Computed values

- MgCa3O4 (space group Pm-3m): DFT-PBE (remark: doubtful: the cell and its end members may not have kept one structure) ΔE_mix vs. Fm-3m CaO and Fm-3m MgO 97.69 meV atom⁻¹